DFT results

| formula | case | theory | remark | activation barrier relative to the adsorbed reactant [eV] |
|---|---|---|---|---|
| reaction MoO(Cp)* → MoO* + (Cp)* on Mo(321) | - | r2SCAN+rVV10//rev-vdW-DF2 | the same calculation in rev-vdW-DF2 missed its lab check | 0.44 |
| reaction Ru(C2H5)Cp(CO)* → Ru(C2H5)(CO)* + (Cp)* on Ru(10-15) | - | RPBE//rev-vdW-DF2 | the barrier may be too low, as DFT didn't follow the whole path; the barrier may be far too high, as the path may not begin at the reactant's lowest pose | 0.32 |
| transfer of the cyclo-CCHCHCHCH ligand from the Ir adatom of Ir(cyclo-CCHCHCHCH)* to the Ir(111) surface | - | optB88-vdW//rev-vdW-DF2 | the same calculation in rev-vdW-DF2 missed its lab check | 0.88 |
| the reaction Rh(C2H4)2(Cp)* → Rh(cyclo[CCHCHCHCH])(C2H4)2* + H* on Rh(111) precovered with 5.7 NH per nm² | 1.57 nm² cell | RPBE//rev-vdW-DF2 | the reactant is unbound in this method, so this means little | 1.47 |